{"formula": "bare CoSi2(111), ending in a Si-Co-Si trilayer", "case": "F atom (in BF2; bonded to B; one of 2 alike) of reacted BF3 (split into BF2 (on Co) and F (on Si)), coverage 0.91 per nm²", "xc": "r²SCAN on r²SCAN+rVV10 geometries", "remark": "other products may be lower", "ground-state Bader charge of F [e]": -0.85, "Bader charge of F with the core hole (hole charge included) [e]": -0.06, "core-hole-induced increase in the adsorbate's Bader electron count (overestimates CT)": 0.60}
{"formula": "a-SiO2 (4.1 OH/nm²)", "case": "F atom (bonded to Hf; one of 4 alike) of intact adsorbed HfF4, adsorbed at a surface density of 0.69 × 10¹⁴ per cm²", "xc": "r²SCAN on r²SCAN+rVV10 geometries", "remark": "one small patch, and a learned potential made the glass; the surface is metastable, as it has a lower form", "ground-state Bader charge of F [e]": -0.68, "Bader charge of F with the core hole (hole charge included) [e]": 0.07, "core-hole-induced increase in the adsorbate's Bader electron count (overestimates CT)": 0.11, "CLS_max − CLS_min for F 1s over like atoms (initial state) [eV]": 0.51}
{"formula": "clean Mo(110) surface", "case": "F atom (bonded to H, and to Mo of the surface) of intact adsorbed HF, adsorbed at a surface density of 0.89 × 10¹⁴ per cm²", "xc": "r²SCAN on r²SCAN+rVV10 geometries", "remark": "at best metastable, as a reacted form is lower", "ground-state Bader charge of F [e]": -0.84, "Bader charge of F with the core hole (hole charge included) [e]": -0.20, "core-hole-induced increase in the adsorbate's Bader electron count (overestimates CT)": 0.66}
{"formula": "clean Ir(111) surface", "case": "F atom (in F3S; bonded to S; one of 3 alike) of reacted SF6 (split into F3S (on Ir) and 3 × F (on Ir)), adsorbed at a surface density of 0.98 × 10¹⁴ per cm²", "xc": "r²SCAN on r²SCAN+rVV10 geometries", "remark": "other products may be lower", "ground-state Bader charge of F [e]": -0.66, "Bader charge of F with the core hole (hole charge included) [e]": 0.01, "core-hole-induced increase in the adsorbate's Bader electron count (overestimates CT)": 0.78}
{"formula": "clean TiN(100)", "case": "F atom (bonded to Ti of the surface) of reacted hexafluoroacetylacetone (enol) (split into C5H2F5O2 (on Ti) and F (on Ti)), adsorbed at a surface density of 0.86 × 10¹⁴ per cm²", "xc": "r²SCAN on r²SCAN+rVV10 geometries", "remark": "other products may be lower", "ground-state Bader charge of F [e]": -0.70, "Bader charge of F with the core hole (hole charge included) [e]": -0.01, "core-hole-induced increase in the adsorbate's Bader electron count (overestimates CT)": 0.38}
{"formula": "amorphous Al2O3 with 7.2 F per nm²", "case": "F atom (bonded to B) of intact adsorbed BF3, coverage 0.90 per nm²", "xc": "r²SCAN on r²SCAN+rVV10 geometries", "remark": "one small patch, and a learned potential made the glass; the surface is metastable, as it has a lower form; a bond of the surface opens", "ground-state Bader charge of F [e]": -0.82, "Bader charge of F with the core hole (hole charge included) [e]": 0.01, "core-hole-induced increase in the adsorbate's Bader electron count (overestimates CT)": 0.14}
{"formula": "(0001) face of ruthenium with 25% of its hcp hollows filled by oxygen in a 2×2 superstructure", "case": "F atom (bonded to Ru of the surface; one of 3 alike) of reacted ClF3 (split into Cl (on Ru) and 3 × F (on Ru)), adsorbed at a surface density of 0.99 × 10¹⁴ per cm²", "xc": "r²SCAN on r²SCAN+rVV10 geometries", "remark": "other products may be lower", "ground-state Bader charge of F [e]": -0.59, "Bader charge of F with the core hole (hole charge included) [e]": 0.01, "core-hole-induced increase in the adsorbate's Bader electron count (overestimates CT)": 0.47}
{"formula": "Si(100)-(2×1), with one Cl on each dimer atom", "case": "F atom (bonded to Si of the surface; F-surface Si 1.60 Å) of reacted F2 (split into 2 × F (on Si)), coverage 0.85 per nm²", "xc": "r²SCAN on r²SCAN+rVV10 geometries", "remark": "other products may be lower", "ground-state Bader charge of F [e]": -0.84, "Bader charge of F with the core hole (hole charge included) [e]": -0.04, "core-hole-induced increase in the adsorbate's Bader electron count (overestimates CT)": 0.21}
{"formula": "AlN(0001) with 3/4 ML of F (1 ML = one per top-layer Al atom)", "case": "surface F atom (bonded to Al; level with the surface's top heavy atom; one of 3 alike)", "xc": "r²SCAN on r²SCAN+rVV10 geometries", "remark": "the slab has an unscreened polarization field", "ground-state Bader charge of F [e]": -0.87, "Bader charge of F with the core hole (hole charge included) [e]": -0.01}
{"formula": "hydroxylated monoclinic HfO2(-111), with 2.3 terminal OH and 2.3 bridging OH per nm²", "case": "F atom (bonded to Hf; one of 2 alike) of intact adsorbed HfF4, coverage 0.76 per nm²", "xc": "r²SCAN on r²SCAN+rVV10 geometries", "ground-state Bader charge of F [e]": -0.69, "Bader charge of F with the core hole (hole charge included) [e]": 0.05, "core-hole-induced increase in the adsorbate's Bader electron count (overestimates CT)": 0.20, "CLS_max − CLS_min for F 1s over like atoms (initial state) [eV]": 0.25}
{"formula": "a-InGaZnO4 (6.9 OH/nm²)", "case": "F atom (in C5HF6O2; bonded to C; one of 6 alike) of reacted hexafluoroacetylacetone (enol) (split into C5HF6O2 (on Ga) and H (on O)), adsorbed at a surface density of 0.86 × 10¹⁴ per cm²", "xc": "r²SCAN on r²SCAN+rVV10 geometries", "remark": "one small patch, and a learned potential made the glass; the surface is metastable, as it has a lower form; other products may be lower", "ground-state Bader charge of F [e]": -0.67, "Bader charge of F with the core hole (hole charge included) [e]": 0.07, "core-hole-induced increase in the adsorbate's Bader electron count (overestimates CT)": 0.10, "CLS_max − CLS_min for F 1s over like atoms (initial state) [eV]": 0.47}
{"formula": "clean RuAl(110)", "case": "F atom (bonded to Al and Ru of the surface) of reacted ClF3 (split into Cl (on Al and Ru), F (on Al and Ru) and 2 × F (on Al)), adsorbed at a surface density of 1.00 × 10¹⁴ per cm²", "xc": "r²SCAN on r²SCAN+rVV10 geometries", "remark": "other products may be lower", "ground-state Bader charge of F [e]": -0.83, "Bader charge of F with the core hole (hole charge included) [e]": -0.10, "core-hole-induced increase in the adsorbate's Bader electron count (overestimates CT)": 0.32}